Simulation summary

the reaction CH3CH2OH* → CH3CH2O* + H* on Ru(0001) precovered with 1.9 (EtCp) per nm² (1.59 nm² cell) was studied in RPBE//rev-vdW-DF2 (remark: the reactant is unbound in this method, so this means little), where its E_TS − E_IS, with the adsorbed reactant as initial state equals 0.44 eV. BHBr(a) → BH(a) + Br(a) on the Mo(110) facet was studied in rev-vdW-DF2 (remark: this method missed its lab check), where its E_TS − E_IS, with the adsorbed reactant as initial state equals 0.10 eV. Within optB88-vdW//rev-vdW-DF2, the elementary step SiH3Cl* → SiH3* + Cl* on NiSi(111) (Ni/Si termination, Si precoverage 2.6 nm⁻²) (lateral cell area: 1.16 nm²) (remark: the same calculation in rev-vdW-DF2 missed its lab check on clean surfaces' barriers; the path may rise further; only an estimate, as no saddle converged) is found to have an E_TS − E_IS, with the adsorbed reactant as initial state of 0.58 eV, an E_TS − E(separately adsorbed products) of 1.32 eV and an E_TS relative to the gas-phase reactant of 0.17 eV. Within r2SCAN+rVV10//rev-vdW-DF2, the reaction O2* → 2 O* on Mo/Si-terminated tetragonal MoSi2(110) (remark: the same calculation in rev-vdW-DF2 missed its lab check; it probably has a faster way to split; the saddle is mainly another motion than the bond's breaking) is found to have an E_TS − E_IS, with the adsorbed reactant as initial state of 0.14 eV and an E_TS relative to the gas-phase reactant of -2.56 eV.